{"formula": "TaNbP₂", "sg": "Imm2", "case": "-1.6% equibiaxial strain in (001)", "xc": "DFT (PBEsol)", "theoretical E_gap [eV]": 0.00}
{"formula": "BaSeO₄", "sg": "F4̄3m", "case": "under 5 GPa pressure", "xc": "HSE06@PBE", "theoretical E_gap [eV]": 5.36}
{"formula": "Rb2Ni3S4", "sg": "Fmmm", "case": "-0.75% uniaxial strain along [010]", "xc": "DFT (PBEsol)", "energy relative to the unstrained structure [meV per atom]": 0.248, "uniaxial stress (tension positive) [GPa]": -0.457}
{"formula": "Mg2CdZnO4", "sg": "P4/mmm", "xc": "DFT-LDA", "lowest optical-branch frequency at the BZ center (negative for an imaginary mode) [cm-1]": 117.4}
{"formula": "La₆Mn₄Pd₁₃", "sg": "Im3̄m", "xc": "DFT (PBE)", "formation energy [eV/atom]": -0.61}
{"formula": "Au₂CuSn₃", "sg": "C2/m", "case": "ε = +2% along [010], all other strain components zero", "xc": "DFT (PBEsol)", "remark": "doubtful", "energy relative to the unstrained structure [meV per atom]": 2.495}
{"formula": "VSe2", "sg": "P-3m1", "case": "+6.75% shear strain between [11-20] and [1-100]", "xc": "DFT (PBE)", "mean density of states in a window of roughly ±0.4 eV centred on E_F [states/eV per atom]": 0.643, "maximum spin magnetic moment on a single atom [μB]": 0.489}
{"formula": "Ag₂Cu₇Sn₂Bi", "sg": "P3m1", "xc": "DFT (PBE)", "formation energy [eV/atom]": 0.13}
{"formula": "CuBiO₂", "sg": "P4mm", "xc": "MACE-MPA-0 (machine-learned potential)", "formation energy [eV/atom]": -0.88}
{"formula": "HfWO₅", "sg": "Pm", "xc": "DFT (PBEsol)", "cell parameter a [angstrom]": 3.878, "unit cell dimension b [angstrom]": 3.792, "c [angstrom]": 6.546, "calculated density [g/cm3]": 7.717, "average distance from each atom to its closest neighbor [angstrom]": 1.894, "∠(a, c) of the conventional cell [degrees]": 98.63}
{"formula": "Sc3AlB2N6", "sg": "Amm2", "case": "on the lattice of Ga3AlB2N6", "xc": "rev-vdW-DF2", "average distance from each atom to its closest neighbor [angstrom]": 1.668, "mean distance d_avg of the 3 nearest atoms from the Sc site [angstrom]": 1.737}
{"formula": "CsBa2AsBr2", "sg": "P-6m2", "case": "-1.5% biaxial strain in the (0001) plane", "xc": "DFT (PBE)", "remark": "doubtful", "static dielectric constant": 12.2}